First-principles data

DFT (PBE) run on cubic Ag1 Mn2 Te4 (Fd-3m) finished: density of states within about 0.4 eV of the Fermi energy = 0.538 states/eV per atom, spin polarization around the Fermi energy = 22.40 %, maximum local spin moment = 3.660 μB
LAK run on hexagonal N1 Zr1 (P63/mmc), NiAs-type starting geometry finished: density of states within about 0.4 eV of the Fermi energy = 0.318 states/eV per atom